Calculated properties

initially clean Rh(100) after adsorption of 0.9 Cl atoms per nm², lateral cell area of 1.15 nm² | r²SCAN+rVV10 (remark: its electronic state is in doubt) | mean Bader charge before the modification (surface Rh bonded to 1 Cl of the added atoms) -0.04 e | mean Bader charge after the modification (surface Rh bonded to 1 Cl of the added atoms) 0.06 e | mean length of the intact back bonds to Rh before the modification (surface Rh bonded to 1 Cl of the added atoms) 2.650 Å | mean length of the intact back bonds to Rh after the modification (surface Rh bonded to 1 Cl of the added atoms) 2.673 Å